First-principles data

the Ti-Ni-Cu compound TiNi$_{2}$Cu [Pmmn, no. 59] (with the a axis shorter than b) was studied in LAK (remark: not checked against measurements), where its specific Sharvin conductance, (111) plane equals 0.625 ×10¹⁵ S/m² and its average Sharvin conductance per unit area over all plane orientations equals 0.631 ×10¹⁵ S/m².

Within PBEsol, the cesium mercury bromide CsHgBr$_{3}$ [Pm-3m, no. 221] (r2SCAN structure) (remark: without dispersion, so weakly bound layers or chains may lie too far apart) is found to have a specific Sharvin conductance, (001) plane of 0.0774 ×10¹⁵ S/m², a specific Sharvin conductance, (110) plane of 0.0888 ×10¹⁵ S/m² and a specific Sharvin conductance, (111) plane of 0.0907 ×10¹⁵ S/m².

Within LAK, the Pt-Hg compound PtHg$_{4}$ [Im-3m, no. 229] (r2SCAN structure) is found to have a specific Sharvin conductance, (001) plane of 0.220 ×10¹⁵ S/m², a specific Sharvin conductance, (110) plane of 0.224 ×10¹⁵ S/m² and a specific Sharvin conductance, (111) plane of 0.234 ×10¹⁵ S/m².

Within HSE06, NiPdAs [P-62m] (r2SCAN structure) is found to have a specific Sharvin conductance, (0001) plane of 0.577 ×10¹⁵ S/m², a specific Sharvin conductance, (10-10) plane of 0.496 ×10¹⁵ S/m², a specific Sharvin conductance, (11-20) plane of 0.510 ×10¹⁵ S/m² and a specific Sharvin conductance, (10-11) plane of 0.555 ×10¹⁵ S/m².

Within r2SCAN, the barium iridium phosphide BaIr$_{2}$P$_{2}$ [I4/mmm, no. 139] (r2SCAN structure) is found to have a specific Sharvin conductance, (001) plane of 0.468 ×10¹⁵ S/m², a specific Sharvin conductance, (100) plane of 0.504 ×10¹⁵ S/m², a specific Sharvin conductance, (110) plane of 0.500 ×10¹⁵ S/m², a specific Sharvin conductance, (101) plane of 0.506 ×10¹⁵ S/m² and a specific Sharvin conductance, (111) plane of 0.503 ×10¹⁵ S/m².

the platinum boride Pt$_{2}$B [P6$_{3}$/mmc, no. 194] (r2SCAN structure) was studied in PBEsol (remark: the lattice has imaginary phonons at 295 K in one or more functionals), where its specific Sharvin conductance, (0001) plane equals 0.739 ×10¹⁵ S/m², its specific Sharvin conductance, (10-10) plane equals 0.892 ×10¹⁵ S/m², its specific Sharvin conductance, (11-20) plane equals 0.929 ×10¹⁵ S/m² and its specific Sharvin conductance, (10-11) plane equals 0.894 ×10¹⁵ S/m².

the Y-Au-In compound Y$_{2}$Au$_{2}$In [P4/mbm, no. 127] (r2SCAN structure) was studied in r2SCAN, where its specific Sharvin conductance, (001) plane equals 0.626 ×10¹⁵ S/m², its specific Sharvin conductance, (100) plane equals 0.334 ×10¹⁵ S/m², its specific Sharvin conductance, (110) plane equals 0.322 ×10¹⁵ S/m², its specific Sharvin conductance, (101) plane equals 0.613 ×10¹⁵ S/m² and its specific Sharvin conductance, (111) plane equals 0.592 ×10¹⁵ S/m².

Within LAK, Fe2P-type Pt2Ge [P-62m] (r2SCAN structure) is found to have a specific Sharvin conductance, (0001) plane of 0.455 ×10¹⁵ S/m², a specific Sharvin conductance, (10-10) plane of 0.306 ×10¹⁵ S/m², a specific Sharvin conductance, (11-20) plane of 0.316 ×10¹⁵ S/m² and a specific Sharvin conductance, (10-11) plane of 0.414 ×10¹⁵ S/m².

Within HSE06, LaNiP [P63/mmc] (r2SCAN structure) is found to have a specific Sharvin conductance, (0001) plane of 0.148 ×10¹⁵ S/m², a specific Sharvin conductance, (10-10) plane of 0.238 ×10¹⁵ S/m², a specific Sharvin conductance, (11-20) plane of 0.238 ×10¹⁵ S/m² and a specific Sharvin conductance, (10-11) plane of 0.235 ×10¹⁵ S/m².

Within LAK, CsCl-type LaIn [Pm-3m, no. 221] (r2SCAN structure) (remark: the lattice has imaginary phonons at 295 K in one or more functionals) is found to have a specific Sharvin conductance, (001) plane of 0.213 ×10¹⁵ S/m², a specific Sharvin conductance, (110) plane of 0.217 ×10¹⁵ S/m² and a specific Sharvin conductance, (111) plane of 0.213 ×10¹⁵ S/m².

Within HSE06, the lutetium ruthenium germanide LuRuGe [Pnma, no. 62] (r2SCAN structure, axes b < a < c) is found to have a specific Sharvin conductance, (001) plane of 0.465 ×10¹⁵ S/m², a specific Sharvin conductance, (100) plane of 0.323 ×10¹⁵ S/m², a specific Sharvin conductance, (010) plane of 0.625 ×10¹⁵ S/m², a specific Sharvin conductance, (110) plane of 0.560 ×10¹⁵ S/m², a specific Sharvin conductance, (101) plane of 0.407 ×10¹⁵ S/m² and a specific Sharvin conductance, (011) plane of 0.605 ×10¹⁵ S/m².

the scandium copper germanide Sc$_{3}$Cu$_{4}$Ge$_{4}$ [Immm, no. 71] (r2SCAN structure, axes a < b < c) was studied in r2SCAN, where its specific Sharvin conductance, (111) plane equals 0.290 ×10¹⁵ S/m².